- the reaction Ni(CH2CHCH2)(Cp)* → Ni(CH2CCH2)(Cp)* + H* on Si-terminated NiSi2(111) precovered with 2.6 N(CH3)2 per nm², 1.15 nm² cell: harmonic transition-state theory on r²SCAN+rVV10//rev-vdW-DF2 (remark: the same calculation in rev-vdW-DF2 missed its lab check on clean surfaces' barriers; may be too fast, as any rise to the separated fragments isn't counted) decadic logarithm of the forward rate coefficient in s⁻¹ at 200 °C -3.9, decadic logarithm of the forward rate coefficient in s⁻¹ at 300 °C -0.8, decadic logarithm of the forward rate coefficient in s⁻¹ at 400 °C 1.5, log10(reaction probability per collision from the gas) at 300 °C, site blocking by the layer ignored -7.1
- CH3CH2CH2N(CH3)CH3* → CH3CHCH2N(CH3)CH3* + H* on Al/Cu-terminated θ-CuAl2(101): harmonic transition-state theory on rev-vdW-DF2 (remark: this method missed its lab check on barriers) decadic logarithm of the forward rate coefficient in s⁻¹ at 200 °C -3.1, decadic logarithm of the forward rate coefficient in s⁻¹ at 300 °C -0.4, decadic logarithm of the forward rate coefficient in s⁻¹ at 400 °C 1.5, base-10 logarithm of the per-site reverse rate constant in s⁻¹ at 300 °C and unit coverages 3.3, log10 of the reaction probability per gas-surface collision at 300 °C -8.4
- reaction Ru(CH2CHCHCH2)(PhEt)* → Ru(PhEt)* + CH2CHCHCH2* on Ru(0001) precovered with 0.6 PhEt per nm², 1.59 nm² cell, PhEt: ethylbenzene: harmonic transition-state theory on rev-vdW-DF2 (remark: this method missed its lab check on clean surfaces' barriers; a bond is so stretched that an adsorbate may be little more than its pieces; the barrier may be far too high, as the path may not begin at the reactant's lowest pose; DFT didn't follow the whole path; may be too fast, as any rise to the separated fragments isn't counted) decadic logarithm of the forward rate coefficient in s⁻¹ at 200 °C 4.8, decadic logarithm of the forward rate coefficient in s⁻¹ at 300 °C 6.2, decadic logarithm of the forward rate coefficient in s⁻¹ at 400 °C 7.3
- surface reaction Al(CH3)2Cl(ads) → Al(CH3)2(ads) + Cl(ads) on Al/Ir-terminated IrAl(110) with 15.6 Ir adatoms per nm², 1.02 nm² cell: harmonic transition-state theory on rev-vdW-DF2 (remark: this method missed its lab check on clean surfaces' barriers; a bond is so stretched that an adsorbate may be little more than its pieces; an adsorbed state may be short-lived; it may split as it lands; the barrier may be far too high, as the path may not begin at the reactant's lowest pose; may be too fast, as any rise to the separated fragments isn't counted) decadic logarithm of the forward rate coefficient in s⁻¹ at 200 °C 8.2, decadic logarithm of the forward rate coefficient in s⁻¹ at 300 °C 9.0, decadic logarithm of the forward rate coefficient in s⁻¹ at 400 °C 9.6
- the reaction SiHI* → SiI* + H* on Co/Si-terminated CoSi2(110): harmonic transition-state theory on rev-vdW-DF2 (remark: this method missed its lab check on barriers) decadic logarithm of the forward rate coefficient in s⁻¹ at 200 °C 10.0, decadic logarithm of the forward rate coefficient in s⁻¹ at 300 °C 10.5, decadic logarithm of the forward rate coefficient in s⁻¹ at 400 °C 10.9, base-10 logarithm of the per-site reverse rate constant in s⁻¹ at 300 °C and unit coverages 7.2
- reaction Ni(dmap)2* → Ni(CH3N(CH3)CH2C(CH3)O)(dmap)* + H* on Al/Ni-terminated NiAl(110) precovered with 11.0 H per nm², 1.64 nm² cell, dmap: 1-dimethylamino-2-propoxide: harmonic transition-state theory on rev-vdW-DF2 (remark: this method missed its lab check on clean surfaces' barriers; the saddle has no imaginary mode on a rigid slab; may be too fast, as any rise to the separated fragments isn't counted) decadic logarithm of the forward rate coefficient in s⁻¹ at 200 °C -4.1, decadic logarithm of the forward rate coefficient in s⁻¹ at 300 °C -1.3, decadic logarithm of the forward rate coefficient in s⁻¹ at 400 °C 0.6
- Ta(CH3)(NH)Cl* decomposition to Ta(NH)Cl* and CH3* over the N-terminated (10-11) facet of epsilon-TaN: harmonic transition-state theory on r²SCAN+rVV10//rev-vdW-DF2 (remark: the same calculation in rev-vdW-DF2 missed its lab check on barriers) decadic logarithm of the forward rate coefficient in s⁻¹ at 200 °C 3.4, decadic logarithm of the forward rate coefficient in s⁻¹ at 300 °C 5.1, decadic logarithm of the forward rate coefficient in s⁻¹ at 400 °C 6.4, base-10 logarithm of the per-site reverse rate constant in s⁻¹ at 300 °C and unit coverages 6.8
- breakup of surface-bound SiHN(CH3)2 into an adsorbed SiN(CH3)2 fragment and one hydrogen adatom on the scandium/silicon-terminated (010) face of ScSi (c the shortest axis, b the longest): harmonic transition-state theory on optB88-vdW//rev-vdW-DF2 (remark: the same calculation in rev-vdW-DF2 missed its lab check on barriers) decadic logarithm of the forward rate coefficient in s⁻¹ at 200 °C 9.5, decadic logarithm of the forward rate coefficient in s⁻¹ at 300 °C 10.1, decadic logarithm of the forward rate coefficient in s⁻¹ at 400 °C 10.6, base-10 logarithm of the per-site reverse rate constant in s⁻¹ at 300 °C and unit coverages 7.9
- (CH3)2NNH2(ad) → CH3N(CH2)NH2(ad) + H(ad) on Cp/Mo(110) (Cp precoverage 2.3 × 10¹⁴ cm⁻²), 1.75 nm² cell: harmonic transition-state theory on optB88-vdW//rev-vdW-DF2 (remark: the same calculation in rev-vdW-DF2 missed its lab check on clean surfaces' barriers; may be too fast, as any rise to the separated fragments isn't counted) decadic logarithm of the forward rate coefficient in s⁻¹ at 200 °C 7.9, decadic logarithm of the forward rate coefficient in s⁻¹ at 300 °C 8.7, decadic logarithm of the forward rate coefficient in s⁻¹ at 400 °C 9.3
- surface reaction Ir(CH2CHCH)(CO)3_ads → Ir(CO)3_ads + CH2CHCH_ads over Ir(100): harmonic transition-state theory on optB88-vdW//rev-vdW-DF2 (remark: the same calculation in rev-vdW-DF2 missed its lab check on barriers) decadic logarithm of the forward rate coefficient in s⁻¹ at 200 °C 11.3, decadic logarithm of the forward rate coefficient in s⁻¹ at 300 °C 11.6, decadic logarithm of the forward rate coefficient in s⁻¹ at 400 °C 11.8, base-10 logarithm of the per-site reverse rate constant in s⁻¹ at 300 °C and unit coverages 8.3
- the reaction Ru(CO)4* → Ru(CO)3* + CO* on Al-terminated RuAl(100) precovered with 7.4 CO per nm², 1.07 nm² cell: harmonic transition-state theory on r²SCAN+rVV10//rev-vdW-DF2 (remark: the same calculation in rev-vdW-DF2 missed its lab check on clean surfaces' barriers; an adsorbed state may be short-lived; may be too fast, as any rise to the separated fragments isn't counted) decadic logarithm of the forward rate coefficient in s⁻¹ at 200 °C 12.1, decadic logarithm of the forward rate coefficient in s⁻¹ at 300 °C 12.2, decadic logarithm of the forward rate coefficient in s⁻¹ at 400 °C 12.3
- reaction Al(CH3)2(Cp)* → Al(CH3)(Cp)* + CH3* on Al-terminated D023-ZrAl3(110): harmonic transition-state theory on r²SCAN+rVV10//rev-vdW-DF2 (remark: the same calculation in rev-vdW-DF2 missed its lab check on barriers; the saddle has no imaginary mode on a rigid slab) decadic logarithm of the forward rate coefficient in s⁻¹ at 200 °C 12.2, decadic logarithm of the forward rate coefficient in s⁻¹ at 300 °C 12.3, decadic logarithm of the forward rate coefficient in s⁻¹ at 400 °C 12.3, base-10 logarithm of the per-site reverse rate constant in s⁻¹ at 300 °C and unit coverages 11.3, log10 of the reaction probability per gas-surface collision at 300 °C 0.0
- SiHCl3* dissociation to SiHCl2* + Cl* on the Ni/Si termination of NiSi(111), Cp-precovered at 1.9 nm⁻², 1.54 nm² cell: harmonic transition-state theory on RPBE//rev-vdW-DF2 (remark: the surface itself rearranges; the layer rearranges into a higher form than its reference, and a lower one may exist; a lower path, on which other bonds change too, may exist; the saddle is mainly another motion than the bond's breaking; the reactant is unbound in this method, so this means little) decadic logarithm of the forward rate coefficient in s⁻¹ at 200 °C -4.5, decadic logarithm of the forward rate coefficient in s⁻¹ at 300 °C -1.7, decadic logarithm of the forward rate coefficient in s⁻¹ at 400 °C 0.3
- *MoOCl4 + *H → *MoOCl3 + *HCl on tetragonal MoSi2(112), Si-terminated, with 7.3 H/nm² preadsorbed, 1.24 nm² cell: harmonic transition-state theory on rev-vdW-DF2 (remark: this method missed its lab check on clean surfaces' barriers; the layer rearranges into a higher form than its reference, and a lower one may exist; the surface itself rearranges; the barrier may be too low, as DFT didn't follow the whole path; DFT didn't follow the whole path; may be too fast, as any rise to the separated fragments isn't counted; further bonds break past the saddle) base-10 logarithm of the per-site forward rate constant in s⁻¹ at 200 °C and unit coverages -8.2, base-10 logarithm of the per-site forward rate constant in s⁻¹ at 300 °C and unit coverages -4.5, base-10 logarithm of the per-site forward rate constant in s⁻¹ at 400 °C and unit coverages -1.8
- Al(CH3)2Cl(ads) → Al(CH3)Cl(ads) + CH3(ads) on CoAl(110) (Al/Co termination, Al precoverage 14.3 nm⁻²), 0.91 nm² cell: harmonic transition-state theory on r²SCAN+rVV10//rev-vdW-DF2 (remark: the same calculation in rev-vdW-DF2 missed its lab check on clean surfaces' barriers; it may split as it lands; the slab's lower magnetic state isn't used; may be too fast, as any rise to the separated fragments isn't counted) decadic logarithm of the forward rate coefficient in s⁻¹ at 200 °C 11.9, decadic logarithm of the forward rate coefficient in s⁻¹ at 300 °C 12.1, decadic logarithm of the forward rate coefficient in s⁻¹ at 400 °C 12.3
- Pt(CH3)2(CO)2(a) → Pt(CH2)(CH3)(CO)2(a) + H(a) on the Pt(111) facet: harmonic transition-state theory on RPBE//rev-vdW-DF2 decadic logarithm of the forward rate coefficient in s⁻¹ at 200 °C 1.3, decadic logarithm of the forward rate coefficient in s⁻¹ at 300 °C 3.3, decadic logarithm of the forward rate coefficient in s⁻¹ at 400 °C 4.7, log10 of the reaction probability per gas-surface collision at 300 °C -5.8
- reaction Al(N(CH3)3)* → Al* + N(CH3)3* on Rh(111) precovered with 9.9 AlCl per nm², 1.01 nm² cell: harmonic transition-state theory on rev-vdW-DF2 (remark: this method missed its lab check on clean surfaces' barriers; the surface itself rearranges; the layer rearranges into a higher form than its reference, and a lower one may exist; an adsorbed state may be short-lived; the saddle has no imaginary mode on a rigid slab) decadic logarithm of the forward rate coefficient in s⁻¹ at 200 °C 7.8, decadic logarithm of the forward rate coefficient in s⁻¹ at 300 °C 8.8, decadic logarithm of the forward rate coefficient in s⁻¹ at 400 °C 9.5
- the reaction HCl* → Cl* + H* on Al-terminated Al3Ti(110) precovered with 11.4 Cl per nm², 1.4 nm² cell: harmonic transition-state theory on optB88-vdW//rev-vdW-DF2 (remark: the same calculation in rev-vdW-DF2 missed its lab check on clean surfaces' barriers; the surface itself rearranges; the layer rearranges into a lower form than its reference; an adsorbed state may be short-lived; the layer has a lower arrangement that the search missed; counts from the reactant's rearranged layer; the top may be too high, as its layer is in a higher form than the reactant's; may include a further rebuilding of the surface) decadic logarithm of the forward rate coefficient in s⁻¹ at 200 °C 6.0, decadic logarithm of the forward rate coefficient in s⁻¹ at 300 °C 6.9, decadic logarithm of the forward rate coefficient in s⁻¹ at 400 °C 7.5, base-10 logarithm of the per-site reverse rate constant in s⁻¹ at 300 °C and unit coverages 2.2
- the reaction HfCpCl3* → HfCl3* + (Cp)* on Si-terminated HfSi(210) (axes b < c < a): harmonic transition-state theory on optB88-vdW//rev-vdW-DF2 (remark: the same calculation in rev-vdW-DF2 missed its lab check on barriers; DFT didn't follow the whole path) decadic logarithm of the forward rate coefficient in s⁻¹ at 200 °C 6.4, decadic logarithm of the forward rate coefficient in s⁻¹ at 300 °C 7.6, decadic logarithm of the forward rate coefficient in s⁻¹ at 400 °C 8.5, base-10 logarithm of the per-site reverse rate constant in s⁻¹ at 300 °C and unit coverages 6.0, log10 of the reaction probability per gas-surface collision at 300 °C 0.0
- reaction cyclo[CCCCHCHCH]* → CCHCHCHCC* on Si-terminated tetragonal WSi2(112) precovered with 14.5 Si per nm², 1.24 nm² cell: harmonic transition-state theory on RPBE//rev-vdW-DF2 (remark: the surface itself rearranges; the layer rearranges into a lower form than its reference; the search may have missed a lower arrangement of the layer) decadic logarithm of the forward rate coefficient in s⁻¹ at 200 °C -10.7, decadic logarithm of the forward rate coefficient in s⁻¹ at 300 °C -6.5, decadic logarithm of the forward rate coefficient in s⁻¹ at 400 °C -3.6
- the reaction Si2H6* → SiH3SiH2* + H* on Ru/Si-terminated CsCl-type RuSi(110) precovered with 13.4 O per nm², 0.97 nm² cell: harmonic transition-state theory on optB88-vdW//rev-vdW-DF2 (remark: the same calculation in rev-vdW-DF2 missed its lab check on clean surfaces' barriers; the surface itself rearranges; it may split as it lands; the layer has a lower arrangement that the search missed; the saddle has no imaginary mode on a rigid slab; may include a further rebuilding of the surface; DFT didn't follow the whole path) decadic logarithm of the forward rate coefficient in s⁻¹ at 200 °C 8.5, decadic logarithm of the forward rate coefficient in s⁻¹ at 300 °C 8.9, decadic logarithm of the forward rate coefficient in s⁻¹ at 400 °C 9.1
- reaction Rh(PF3)* → Rh* + PF3* on Al/Rh-terminated RhAl(110) precovered with 11.9 Al per nm², 1.01 nm² cell: harmonic transition-state theory on r²SCAN+rVV10//rev-vdW-DF2 (remark: the same calculation in rev-vdW-DF2 missed its lab check on clean surfaces' barriers) decadic logarithm of the forward rate coefficient in s⁻¹ at 200 °C 3.8, decadic logarithm of the forward rate coefficient in s⁻¹ at 300 °C 5.5, decadic logarithm of the forward rate coefficient in s⁻¹ at 400 °C 6.7, base-10 logarithm of the per-site reverse rate constant in s⁻¹ at 300 °C and unit coverages 9.8
- reaction Pt(CH2CHCH2)2* → Pt(CH2CHCH2)* + CH2CHCH2* on Si-terminated PtSi(011) (axes b < a < c) precovered with 2.5 H per nm², 1.58 nm² cell: harmonic transition-state theory on optB88-vdW//rev-vdW-DF2 (remark: the same calculation in rev-vdW-DF2 missed its lab check on clean surfaces' barriers; the saddle is mainly another motion than the bond's breaking; may be too fast, as any rise to the separated fragments isn't counted) decadic logarithm of the forward rate coefficient in s⁻¹ at 200 °C 10.2, decadic logarithm of the forward rate coefficient in s⁻¹ at 300 °C 10.8, decadic logarithm of the forward rate coefficient in s⁻¹ at 400 °C 11.3, log10(reaction probability per collision from the gas) at 300 °C, site blocking by the layer ignored 0.0
- the reaction SiICH3* → SiCH3* + I* on Si-terminated ZrSi2(021) (axes c < a < b): harmonic transition-state theory on rev-vdW-DF2 (remark: this method missed its lab check on barriers) decadic logarithm of the forward rate coefficient in s⁻¹ at 200 °C 11.6, decadic logarithm of the forward rate coefficient in s⁻¹ at 300 °C 11.8, decadic logarithm of the forward rate coefficient in s⁻¹ at 400 °C 11.9, base-10 logarithm of the per-site reverse rate constant in s⁻¹ at 300 °C and unit coverages 3.5